{"formula": "Cd2HgZnTe4", "sg": "P3m1", "case": "+2.25% shear strain between [0001] and [11-20]", "xc": "HISS", "remark": "without LO-TO splitting", "highest phonon wavenumber at q = 0 (without LO–TO splitting) [cm⁻¹]": 183}
{"formula": "Be3CdTe4", "sg": "P-43m", "case": "on the lattice of Be3ZnTe4", "xc": "PBEsol", "remark": "without LO-TO splitting", "highest phonon wavenumber at q = 0 (without LO–TO splitting) [cm⁻¹]": 511}
{"formula": "MgSnF6", "sg": "R-3", "xc": "r2SCAN+D3(BJ)", "remark": "without LO-TO splitting", "highest phonon wavenumber at q = 0 (without LO–TO splitting) [cm⁻¹]": 626}
{"formula": "Ta2Ni3Ir", "sg": "R-3m", "xc": "HSE06", "remark": "without LO-TO splitting", "highest phonon wavenumber at q = 0 (without LO–TO splitting) [cm⁻¹]": 402}
{"formula": "KAgO2", "sg": "C2/c", "xc": "HSE06", "remark": "without LO-TO splitting", "highest phonon wavenumber at q = 0 (without LO–TO splitting) [cm⁻¹]": 616}
{"formula": "Cd2MnTe3", "sg": "P63mc", "xc": "PBEsol", "remark": "not the ground state; without LO-TO splitting", "highest phonon wavenumber at q = 0 (without LO–TO splitting) [cm⁻¹]": 198}
{"formula": "Ba4S3Se", "sg": "Pm-3m", "xc": "r2SCAN", "remark": "without LO-TO splitting", "highest phonon wavenumber at q = 0 (without LO–TO splitting) [cm⁻¹]": 165}
{"formula": "LiBiOSe", "sg": "P4/nmm", "xc": "r2SCAN+D3(BJ)", "remark": "without LO-TO splitting", "highest phonon wavenumber at q = 0 (without LO–TO splitting) [cm⁻¹]": 482}